Simulation summary

MoNi₉In₂ in P4/mmm by r²SCAN => mean Bader charge on molybdenum atoms 0.79 e, mean Bader charge on nickel atoms -0.21 e, mean Bader charge on indium atoms 0.53 e
Tl₃BiSc₂Se₆ in C2/m by r2SCAN+rVV10 => energy spacing of the two uppermost valence bands 1.07 eV
Mo₂CoB₂ in Immm by r²SCAN => formation energy -0.46 eV/atom
La3NiGe3 in C2/m by r²SCAN => net magnetization 0.073 T, spin polarization at E_F 6 %